Simulation summary

MS2 predicts that a neutral vacancy on the nitrogen sublattice (site 4 of 8) in Ge3Si3N8 (Cc, no. 9) (28-site supercell) has a total spin moment per cell of 1 Bohr magnetons and a max. atomic spin moment ms of 0.136 Bohr magnetons.
PBEsol predicts that a neutral iridium antisite on the niobium site in A15 Nb3Ir (in the niobium-rich limit, using a cell of 32 atoms) has an energy of formation of 1.71 eV.
MACE-MPA-0+D3(BJ) (machine-learned potential) gives YSc3O6 (R3, no. 146) a Γ-point frequency of the computational cell's topmost phonon branch of 625.7 cm-1.
r²SCAN gives neutral interstitial hafnium in HfTiO4 (Pmc2_1, no. 26) (24-site supercell) a largest displacement magnitude among host-lattice atoms of 0.837 angstrom.
rev-vdW-DF2 predicts that the (001) surface of FeB-type TiSi (Pnma) (7.4 Å film) (remark: doubtful: it includes the strain energy of another functional's geometry) has a surface formation energy of 2.70 J m-2.
rev-vdW-DF2 predicts that a neutral vacancy on the zirconium sublattice in MgZrInC (P-6m2, no. 187) (32-atom supercell, referenced to the pure elements) (remark: doubtful: it includes the strain energy of another functional's geometry) has an energy of formation of 5.55 eV.
r²SCAN predicts that a 2D sheet of BiP2V3C6 has a calculated electronic band gap of 0.18 eV.
r²SCAN predicts that Sb substituting for Sn (site 1 of 2) in NaLiSn4As4 (P-1) (1 in 12) has a substitutional energy of -0.05 eV.
SevenNet-0 (machine-learned potential) predicts that Zr3CN2 (P-3m1, no. 164) has a formation energy per atom of -1.46 eV atom⁻¹.
PBE gives rutile-type IrO2 an electronic density of states near the Fermi level (within about 0.2 eV) of 0.505 states/eV per atom.
LAK gives a 2D sheet of GeBi2Te4 (R-3m, no. 166) (layer number N = 1) a valence band maximum below the vacuum level of 5.28 eV.
PET-OMat-S (machine-learned potential) gives a neutral vacancy on the hafnium sublattice in Ti2HfCN2 (P-3m1, no. 164) (24-atom supercell, referenced to the pure elements) an energy of formation of 3.49 eV.